Relaxed structures from a DFT study of the reaction O-H* + [Cu(iPr-amd)]2 → O-Cu2(iPr-amd)* + HiPr-amd (first ligand exchange; iPr-amd = N,N'-diisopropylacetamidinato) on hydroxylated α-Al2O3(0001), with 15.3 bridging OH per nm²

They can include metastable forms and reference structures, such as a clean host or a free molecule. Learned potentials proposed many of the starting structures, and made any amorphous part.

A slab (Al49C8Cu2H37N2O84), relaxed in r2SCAN+rVV10 with the first 35 atoms held:
182
Lattice="12.5758 0 0 -6.2879 10.891 0 0 0 25" pbc="T T F"
Al 0.001 0 6
Al 8.085 1.556 6
Al 3.594 3.112 6
Al -0.897 4.668 6
Al 7.187 6.224 6
Al 2.696 7.78 6
Al -1.796 9.335 6
O 11.002 0.59 6.137
O 1.299 1.069 6.137
O 3.871 1.453 6.137
O 6.511 2.146 6.137
O 9.383 2.625 6.137
O -0.621 3.009 6.137
O 2.019 3.702 6.137
O 4.892 4.181 6.137
O 7.464 4.565 6.137
O -2.472 5.258 6.137
O 0.401 5.737 6.137
O 2.972 6.121 6.137
O 5.612 6.814 6.137
O -4.091 7.293 6.137
O -1.519 7.677 6.137
O 1.121 8.369 6.137
O 3.994 8.848 6.137
O 6.565 9.233 6.137
O -3.37 9.925 6.137
O -0.498 10.404 6.137
O 2.074 10.789 6.137
Al 5.391 1.038 7.002
Al 0.899 2.594 7.002
Al 8.984 4.149 7.002
Al 4.492 5.705 7.002
Al 0.001 7.261 7.002
Al -4.491 8.817 7.002
Al 3.594 10.373 7.002
Al 2.695 0.518 7.281
Al 10.781 2.074 7.281
Al 6.29 3.631 7.279
Al 1.797 5.189 7.281
Al -2.694 6.743 7.279
Al 5.389 8.298 7.282
Al 0.9 9.853 7.28
O 4.275 0.066 8.281
O 6.789 0.559 8.278
O 9.6 0.932 8.278
O -0.214 1.621 8.282
O 2.298 2.118 8.284
O 5.107 2.489 8.279
O 7.869 3.175 8.28
O 10.382 3.67 8.276
O 0.618 4.042 8.281
O 3.377 4.73 8.279
O 5.89 5.224 8.279
O 8.698 5.6 8.277
O -1.118 6.29 8.274
O 1.4 6.782 8.276
O 4.207 7.154 8.28
O 6.97 7.845 8.281
O -3.094 8.339 8.278
O -0.286 8.713 8.274
O 2.482 9.401 8.278
O 4.994 9.893 8.279
O -4.775 10.27 8.281
Al 3.596 3.114 9.142
Al -0.898 4.669 9.144
Al -1.795 9.333 9.149
Al 0.001 0 9.154
Al 8.09 1.551 9.151
Al 7.188 6.222 9.151
Al 2.695 7.78 9.162
Al 5.393 1.034 9.608
Al 0.899 2.6 9.619
Al 8.98 4.147 9.609
Al 4.489 5.708 9.608
Al -0.002 7.264 9.609
Al -4.496 8.816 9.612
Al 3.592 10.364 9.615
O 0.195 5.623 10.442
O 1.304 8.267 10.447
O 8.362 0.119 10.463
O 11.187 0.475 10.47
O 1.115 0.969 10.472
O 3.867 1.673 10.458
O 6.697 2.031 10.466
O 9.197 2.518 10.466
O -0.625 3.226 10.465
O 2.205 3.602 10.499
O 4.707 4.074 10.471
O 7.463 4.787 10.463
O -2.295 5.141 10.463
O 2.972 6.327 10.462
O 5.8 6.699 10.466
O 8.301 7.187 10.466
O -1.521 7.901 10.461
O 3.803 8.736 10.47
O 6.565 9.457 10.468
O -3.188 9.812 10.47
O -0.685 10.3 10.466
Al 2.692 0.51 11.384
Al 10.778 2.067 11.389
Al 6.303 3.627 11.383
Al 1.757 5.225 11.4
Al -2.69 6.739 11.384
Al 5.383 8.295 11.391
Al 0.905 9.845 11.382
Al 12.552 0.017 11.729
Al 8.064 1.57 11.723
Al 3.593 3.101 11.694
Al -0.929 4.676 11.709
Al 7.169 6.247 11.721
Al -1.817 9.352 11.72
Al 2.647 7.762 11.751
O 6.943 0.438 12.614
H 4.833 0.591 12.642
O 9.604 1.094 12.568
O -0.425 1.539 12.635
O 2.471 2.007 12.631
O 5.13 2.64 12.557
O 7.666 3.095 12.627
O -2.049 3.55 12.609
O 0.611 4.212 12.589
O 6.042 5.109 12.607
H 4 5.298 12.595
O 8.708 5.766 12.568
O -1.312 6.204 12.614
O 1.545 6.638 12.572
H -0.536 6.795 12.618
O 4.228 7.305 12.552
O 6.767 7.765 12.629
O -2.937 8.219 12.614
O -0.278 8.886 12.573
O 2.272 9.312 12.629
O 5.137 9.775 12.611
H 3.037 9.911 12.645
O -4.766 10.443 12.574
O -2.217 10.878 12.627
H 0.317 2.165 12.67
H 8.424 3.705 12.652
O 3.269 4.643 12.66
H 7.52 8.378 12.653
H 7.352 0.146 13.432
H 2.906 1.667 13.418
H -1.645 3.275 13.436
H 0.67 4.656 13.448
H 6.425 4.829 13.441
H -2.524 7.926 13.43
H 5.514 9.477 13.442
H 9.776 1.35 13.473
H 5.308 2.876 13.467
H 8.873 6.033 13.472
H 4.366 7.488 13.481
H -0.133 9.178 13.473
H -4.606 10.7 13.482
Cu 1.559 6.646 14.372
Cu 2.78 4.538 14.464
H 1.157 2.164 15.188
H 1.583 9.037 15.218
H 3.73 2.289 15.396
H -0.745 7.924 15.622
N 2.248 4.387 16.229
N 1.471 6.558 16.216
C 1.11 2.216 16.28
C 1.736 8.974 16.302
C 3.609 2.376 16.482
H 0.154 2.674 16.544
H 2.81 8.881 16.47
H 1.127 1.199 16.681
C -0.514 7.922 16.693
C 2.28 3.045 16.811
H 1.386 9.902 16.762
H 3.656 1.371 16.908
H 4.447 2.962 16.863
C 1.655 5.407 16.858
C 0.994 7.771 16.88
H -1.054 7.086 17.141
H -0.88 8.854 17.132
H 2.209 3.098 17.901
H 1.221 7.739 17.951
C 1.197 5.225 18.285
H 0.55 4.35 18.36
H 0.634 6.078 18.647
H 2.043 5.061 18.955

A slab (Al49C8Cu2H37N2O84), relaxed in r2SCAN+rVV10 with the first 35 atoms held:
182
Lattice="12.5758 0 0 -6.2879 10.891 0 0 0 25" pbc="T T F"
Al 0.001 0 6
Al 8.085 1.556 6
Al 3.594 3.112 6
Al -0.897 4.668 6
Al 7.187 6.224 6
Al 2.696 7.78 6
Al -1.796 9.335 6
O 11.002 0.59 6.137
O 1.299 1.069 6.137
O 3.871 1.453 6.137
O 6.511 2.146 6.137
O 9.383 2.625 6.137
O -0.621 3.009 6.137
O 2.019 3.702 6.137
O 4.892 4.181 6.137
O 7.464 4.565 6.137
O -2.472 5.258 6.137
O 0.401 5.737 6.137
O 2.972 6.121 6.137
O 5.612 6.814 6.137
O -4.091 7.293 6.137
O -1.519 7.677 6.137
O 1.121 8.369 6.137
O 3.994 8.848 6.137
O 6.565 9.233 6.137
O -3.37 9.925 6.137
O -0.498 10.404 6.137
O 2.074 10.789 6.137
Al 5.391 1.038 7.002
Al 0.899 2.594 7.002
Al 8.984 4.149 7.002
Al 4.492 5.705 7.002
Al 0.001 7.261 7.002
Al -4.491 8.817 7.002
Al 3.594 10.373 7.002
Al 2.695 0.518 7.281
Al 10.781 2.074 7.282
Al 6.29 3.631 7.279
Al 1.796 5.189 7.281
Al -2.694 6.743 7.279
Al 5.389 8.299 7.282
Al 0.9 9.853 7.281
O 4.275 0.066 8.281
O 6.789 0.559 8.278
O 9.6 0.932 8.279
O -0.214 1.621 8.282
O 2.298 2.118 8.284
O 5.108 2.489 8.28
O 7.869 3.175 8.281
O 10.382 3.67 8.277
O 0.618 4.042 8.281
O 3.377 4.73 8.279
O 5.89 5.224 8.279
O 8.698 5.599 8.277
O -1.118 6.29 8.275
O 1.399 6.782 8.277
O 4.207 7.154 8.28
O 6.97 7.844 8.28
O -3.094 8.339 8.278
O -0.287 8.713 8.274
O 2.481 9.401 8.278
O 4.994 9.893 8.279
O -4.775 10.269 8.28
Al 3.596 3.114 9.142
Al -0.898 4.668 9.145
Al 7.188 6.222 9.15
Al -1.796 9.333 9.149
Al 0.001 0 9.153
Al 8.09 1.551 9.151
Al 2.695 7.78 9.162
Al 5.392 1.034 9.608
Al 0.899 2.6 9.619
Al 8.98 4.146 9.609
Al 4.489 5.708 9.607
Al -0.002 7.264 9.609
Al -4.496 8.816 9.611
Al 3.592 10.365 9.615
O 0.195 5.623 10.443
O 1.303 8.267 10.448
O 8.361 0.119 10.464
O 11.187 0.474 10.471
O 1.114 0.967 10.471
O 3.867 1.673 10.458
O 6.697 2.031 10.466
O 9.197 2.517 10.467
O -0.624 3.227 10.466
O 2.206 3.603 10.496
O 4.706 4.075 10.472
O 7.464 4.786 10.463
O -2.295 5.141 10.464
O 2.972 6.326 10.462
O 5.799 6.698 10.465
O 8.3 7.186 10.464
O -1.521 7.901 10.462
O 3.802 8.736 10.47
O 6.564 9.456 10.466
O -3.188 9.812 10.468
O -0.685 10.3 10.466
Al 2.692 0.511 11.386
Al 10.779 2.067 11.39
Al 6.303 3.626 11.382
Al 1.757 5.223 11.399
Al -2.69 6.738 11.384
Al 5.383 8.295 11.388
Al 0.904 9.844 11.384
Al 12.552 0.017 11.727
Al 8.064 1.569 11.724
Al 3.591 3.101 11.696
Al -0.927 4.676 11.712
Al 7.168 6.246 11.72
Al -1.818 9.353 11.718
Al 2.647 7.761 11.751
O 4.229 7.305 12.549
O 6.945 0.436 12.618
H 4.825 0.595 12.647
O 9.605 1.094 12.569
O -0.425 1.538 12.634
O 2.463 2.009 12.62
O 5.129 2.638 12.556
O 7.666 3.094 12.628
O -2.048 3.55 12.611
O 0.615 4.21 12.589
O 6.042 5.107 12.609
H 4.003 5.299 12.573
O 8.708 5.765 12.568
O -1.313 6.205 12.615
O 1.543 6.637 12.566
H -0.539 6.798 12.617
O 6.768 7.764 12.628
O -2.942 8.219 12.608
H 7.523 8.375 12.649
O -0.282 8.889 12.579
O 2.271 9.309 12.633
O 5.141 9.774 12.612
O -4.766 10.44 12.571
O -2.221 10.876 12.629
H 0.32 2.161 12.673
H 8.423 3.704 12.652
O 3.272 4.647 12.661
H 3.037 9.908 12.651
H 7.362 0.143 13.432
H 2.862 1.695 13.435
H -1.642 3.274 13.437
H 6.433 4.827 13.44
H -2.537 7.932 13.431
H 5.536 9.47 13.432
H 9.777 1.349 13.474
H 5.311 2.881 13.463
H 0.689 4.642 13.452
H 8.874 6.03 13.472
H 4.372 7.489 13.478
H -0.152 9.211 13.472
H -4.598 10.691 13.479
Cu 1.522 6.646 14.362
Cu 2.882 4.629 14.494
H 1.361 9.041 15.209
H 3.768 2.33 15.34
H -0.865 7.634 15.328
H 2.08 2.013 15.789
C 3.081 2.199 16.185
N 1.453 6.607 16.207
N 2.54 4.576 16.314
C 1.312 9.039 16.305
C -0.763 7.621 16.419
H 0.713 9.892 16.635
H 5.143 3.963 16.68
H 2.333 9.167 16.669
H 3.41 1.324 16.75
H -1.193 6.683 16.774
C 0.715 7.723 16.798
H -1.334 8.452 16.84
C 1.933 5.599 16.927
C 3.091 3.445 17.064
C 4.509 3.745 17.545
H 2.456 3.219 17.929
H 0.784 7.707 17.889
H 4.937 2.896 18.084
H 4.531 4.618 18.199
C 1.785 5.631 18.43
H 0.732 5.592 18.717
H 2.193 6.561 18.827
H 2.3 4.813 18.92

A slab (Al49C8Cu2H37N2O84), relaxed in r2SCAN+rVV10 with the first 35 atoms held:
182
Lattice="12.5758 0 0 -6.2879 10.891 0 0 0 25" pbc="T T F"
Al 0.001 0 6
Al 8.085 1.556 6
Al 3.594 3.112 6
Al -0.897 4.668 6
Al 7.187 6.224 6
Al 2.696 7.78 6
Al -1.796 9.335 6
O 11.002 0.59 6.137
O 1.299 1.069 6.137
O 3.871 1.453 6.137
O 6.511 2.146 6.137
O 9.383 2.625 6.137
O -0.621 3.009 6.137
O 2.019 3.702 6.137
O 4.892 4.181 6.137
O 7.464 4.565 6.137
O -2.472 5.258 6.137
O 0.401 5.737 6.137
O 2.972 6.121 6.137
O 5.612 6.814 6.137
O -4.091 7.293 6.137
O -1.519 7.677 6.137
O 1.121 8.369 6.137
O 3.994 8.848 6.137
O 6.565 9.233 6.137
O -3.37 9.925 6.137
O -0.498 10.404 6.137
O 2.074 10.788 6.137
Al 5.39 1.038 7.002
Al 0.899 2.594 7.002
Al 8.984 4.149 7.002
Al 4.492 5.705 7.002
Al 0.001 7.261 7.002
Al -4.49 8.817 7.002
Al 3.594 10.373 7.002
Al 2.696 0.52 7.281
Al 10.78 2.074 7.282
Al 6.289 3.63 7.28
Al 1.797 5.187 7.281
Al -2.693 6.743 7.28
Al 5.39 8.299 7.28
Al 0.899 9.854 7.28
O 4.275 0.067 8.281
O 6.789 0.56 8.278
O 9.599 0.933 8.28
O -0.216 1.621 8.283
O 2.297 2.116 8.282
O 5.105 2.49 8.281
O 7.868 3.177 8.282
O 10.382 3.67 8.279
O 0.615 4.042 8.278
O 3.376 4.73 8.279
O 5.889 5.226 8.28
O 8.698 5.6 8.277
O -1.117 6.29 8.277
O 1.399 6.781 8.274
O 4.209 7.155 8.278
O 6.97 7.844 8.281
O -3.092 8.34 8.278
O -0.285 8.713 8.273
O 2.483 9.401 8.278
O 4.993 9.893 8.281
O -4.774 10.269 8.279
Al -0.896 4.668 9.148
Al 7.188 6.221 9.147
Al 2.696 7.777 9.148
Al -1.791 9.336 9.15
Al 0.002 0.001 9.153
Al 8.088 1.553 9.153
Al 3.591 3.112 9.153
Al 5.389 1.042 9.612
Al 0.897 2.598 9.619
Al 8.979 4.148 9.611
Al 4.483 5.702 9.608
Al -0.001 7.257 9.609
Al -4.488 8.82 9.608
Al 3.591 10.366 9.615
O 0.201 5.62 10.449
O 1.304 8.27 10.439
O 8.362 0.122 10.463
O 11.186 0.473 10.474
O 1.112 0.966 10.473
O 3.867 1.677 10.466
O 6.694 2.037 10.471
O 9.195 2.52 10.469
O -0.624 3.225 10.472
O 2.197 3.594 10.487
O 4.698 4.077 10.471
O 7.461 4.792 10.464
O -2.294 5.143 10.464
O 2.967 6.333 10.454
O 5.79 6.703 10.475
O 8.305 7.188 10.46
O -1.517 7.903 10.461
O 3.808 8.73 10.475
O 6.569 9.46 10.459
O -3.185 9.814 10.47
O -0.683 10.303 10.465
Al 2.695 0.516 11.388
Al 10.776 2.068 11.394
Al 6.287 3.64 11.392
Al 1.772 5.206 11.421
Al -2.682 6.743 11.383
Al 5.402 8.307 11.371
Al 0.906 9.85 11.378
Al 12.553 0.019 11.729
Al 8.059 1.581 11.726
Al 3.576 3.124 11.719
Al -0.928 4.675 11.712
Al 7.19 6.253 11.715
Al 2.633 7.75 11.713
Al -1.813 9.357 11.721
O 6.95 0.434 12.616
H 4.83 0.596 12.648
O 9.599 1.096 12.572
O -0.432 1.531 12.642
O 2.462 1.993 12.632
O 5.121 2.656 12.569
O 7.655 3.106 12.63
O 10.521 3.55 12.611
O 0.589 4.225 12.626
O 3.218 4.665 12.594
O 6.039 5.146 12.596
O 8.72 5.77 12.569
O -1.309 6.211 12.615
H 4.394 6.34 12.591
O 1.543 6.638 12.576
H -0.529 6.798 12.606
O 4.227 7.307 12.624
O 6.779 7.774 12.611
O -2.934 8.222 12.61
H 7.527 8.395 12.639
O -0.27 8.889 12.568
O 2.291 9.3 12.612
O 5.13 9.757 12.595
H 3.047 9.911 12.628
O -4.77 10.433 12.572
O -2.215 10.877 12.63
H 0.314 2.152 12.696
H 8.41 3.717 12.66
H 7.36 0.143 13.434
H 2.89 1.663 13.426
H -1.645 3.277 13.436
H 0.645 4.73 13.446
H -2.528 7.932 13.431
H 5.489 9.427 13.424
H 9.77 1.352 13.478
H 5.312 2.9 13.473
H 2.88 4.658 13.491
H 6.374 4.895 13.46
H 8.878 6.041 13.473
H -0.11 9.17 13.47
H -4.614 10.69 13.48
Cu 1.517 6.937 14.353
Cu 3.862 7.712 14.427
H -0.658 5.786 15.244
H 4.691 10.486 15.312
H -1.04 8.244 15.369
H 6.148 8.344 15.395
N 1.4 7.359 16.147
N 3.554 8.191 16.185
C -0.443 5.758 16.318
C 4.587 10.416 16.399
H 0.275 4.958 16.508
C -0.889 8.215 16.453
C 5.975 8.323 16.478
H 3.634 10.877 16.667
H -1.373 5.526 16.843
C 0.107 7.103 16.785
H 6.008 7.278 16.792
C 2.37 8.023 16.775
C 4.629 8.949 16.83
H -0.518 9.193 16.765
H 11.681 0.099 16.861
H -1.859 8.042 16.928
H 6.79 8.864 16.966
H 0.226 7.04 17.871
H 4.531 8.896 17.919
C 2.143 8.579 18.163
H 2.637 9.54 18.282
H 1.089 8.726 18.372
H 2.547 7.905 18.924

A slab (Al49C8Cu2H37N2O84), relaxed in r2SCAN+rVV10 with the first 35 atoms held:
182
Lattice="12.5758 0 0 -6.2879 10.891 0 0 0 25" pbc="T T F"
Al 0.001 0 6
Al 8.085 1.556 6
Al 3.594 3.112 6
Al -0.897 4.668 6
Al 7.187 6.224 6
Al 2.696 7.78 6
Al -1.796 9.335 6
O 11.002 0.59 6.137
O 1.299 1.069 6.137
O 3.871 1.453 6.137
O 6.511 2.146 6.137
O 9.383 2.625 6.137
O -0.621 3.009 6.137
O 2.019 3.702 6.137
O 4.892 4.181 6.137
O 7.464 4.565 6.137
O -2.472 5.258 6.137
O 0.401 5.737 6.137
O 2.972 6.121 6.137
O 5.612 6.814 6.137
O -4.091 7.293 6.137
O -1.519 7.677 6.137
O 1.121 8.369 6.137
O 3.994 8.848 6.137
O 6.565 9.233 6.137
O -3.37 9.925 6.137
O -0.498 10.404 6.137
O 2.074 10.788 6.137
Al 5.39 1.038 7.002
Al 0.899 2.594 7.002
Al 8.984 4.149 7.002
Al 4.492 5.705 7.002
Al 0.001 7.261 7.002
Al -4.49 8.817 7.002
Al 3.594 10.373 7.002
Al 2.695 0.52 7.281
Al 10.781 2.075 7.282
Al 6.288 3.632 7.28
Al 1.797 5.187 7.283
Al -2.694 6.742 7.281
Al 5.391 8.298 7.281
Al 0.898 9.853 7.279
O 4.274 0.066 8.279
O 6.79 0.559 8.279
O 9.597 0.931 8.281
O -0.217 1.62 8.281
O 2.297 2.115 8.28
O 5.105 2.489 8.28
O 7.869 3.177 8.281
O 10.382 3.67 8.279
O 0.615 4.043 8.277
O 3.378 4.732 8.278
O 5.891 5.225 8.277
O 8.699 5.599 8.279
O -1.116 6.29 8.279
O 1.398 6.786 8.278
O 4.21 7.157 8.278
O 6.971 7.844 8.281
O -3.092 8.338 8.278
O -0.283 8.713 8.277
O 2.481 9.401 8.279
O 4.992 9.893 8.28
O -4.774 10.267 8.28
Al 8.086 1.556 9.148
Al 2.699 7.778 9.148
Al -1.796 9.332 9.146
Al 0.003 0 9.152
Al 3.589 3.115 9.154
Al -0.894 4.668 9.151
Al 7.187 6.22 9.152
Al 5.382 1.046 9.605
Al 0.899 2.599 9.618
Al 8.981 4.149 9.611
Al 4.488 5.703 9.612
Al 0.003 7.256 9.617
Al -4.494 8.815 9.612
Al 3.595 10.367 9.606
O 2.965 6.334 10.449
O 8.363 0.111 10.472
O 11.184 0.474 10.47
O 1.111 0.962 10.468
O 3.867 1.675 10.464
O 6.697 2.032 10.466
O 9.197 2.514 10.467
O -0.624 3.226 10.466
O 2.198 3.592 10.481
O 4.708 4.073 10.465
O 7.464 4.785 10.467
O -2.292 5.142 10.467
O 0.206 5.623 10.457
O 5.803 6.698 10.463
O 8.304 7.187 10.468
O -1.516 7.903 10.463
O 1.308 8.28 10.461
O 3.799 8.74 10.475
O 6.562 9.455 10.464
O -3.187 9.81 10.469
O -0.693 10.304 10.456
Al 2.694 0.515 11.388
Al 10.784 2.069 11.387
Al 6.288 3.629 11.389
Al 1.783 5.2 11.447
Al -2.684 6.738 11.389
Al 5.393 8.294 11.385
Al 0.874 9.862 11.35
Al 12.557 0.018 11.725
Al 8.067 1.58 11.72
Al 3.568 3.126 11.72
Al -0.923 4.678 11.717
Al 7.17 6.244 11.723
Al 2.658 7.726 11.713
Al -1.821 9.352 11.719
O 4.237 7.316 12.533
H 3.112 9.959 12.541
O 6.936 0.439 12.585
H 4.815 0.607 12.642
O 9.602 1.084 12.57
O -0.425 1.536 12.632
O 2.446 1.991 12.611
O 5.115 2.649 12.569
O 7.665 3.092 12.634
O 10.522 3.545 12.607
O 0.599 4.207 12.601
O 3.185 4.629 12.638
O 6.049 5.109 12.62
O 8.712 5.769 12.572
O -1.307 6.206 12.621
O 1.542 6.662 12.593
H -0.514 6.775 12.636
O 6.767 7.766 12.627
O -2.925 8.217 12.623
O -0.26 8.903 12.565
O 2.35 9.343 12.638
O 5.13 9.782 12.604
O -4.767 10.424 12.565
O -2.217 10.873 12.627
H 0.321 2.159 12.673
H 8.42 3.705 12.656
H 3.922 5.261 12.652
H 7.517 8.384 12.652
H 2.832 1.715 13.445
H -1.646 3.273 13.432
H 6.465 4.816 13.435
H -2.501 7.914 13.429
H 5.485 9.484 13.445
H 7.246 0.203 13.463
H 9.772 1.355 13.473
H 5.261 2.935 13.471
H 0.714 4.623 13.461
H 8.874 6.04 13.475
H 4.414 7.406 13.47
H -0.159 9.166 13.482
H -4.592 10.664 13.474
Cu 1.936 6.58 14.356
Cu 2.25 9.015 14.476
H 2.102 4.032 14.979
H 4.384 4.94 15.281
H 7.803 0.451 15.594
H 10.264 0.061 15.932
C 1.876 4.144 16.045
N 2.409 6.534 16.144
H 0.822 4.4 16.162
N 2.348 8.834 16.309
C 4.235 4.903 16.365
H 2.052 3.181 16.531
C 7.601 0.134 16.624
H 0.331 10.549 16.648
H 4.51 3.906 16.721
C 2.769 5.212 16.669
H 4.903 5.634 16.825
C 2.575 7.638 16.863
C 3.771 10.728 16.984
C 2.399 10.065 17.098
H 7.576 1.031 17.246
H 4.566 10.069 17.34
H 10.1 0.771 17.551
H 2.603 5.176 17.75
H 2.193 9.845 18.151
C 3.002 7.561 18.311
H 3.58 6.665 18.513
H 3.613 8.417 18.587
H 2.129 7.551 18.97
